Simulation summary

Calculations on a 2D sheet of monoclinic SnPtS₂Se₂ (space group P2/m) (3 layers) with HSE06@PBE yield an E_vac − E_VBM of 6.22 eV. With DFT (PBEsol), we obtain for the (110) surface of TiNbGe4 (space group F222) (4.3 Å film) a surface formation energy of 1.50 J m⁻².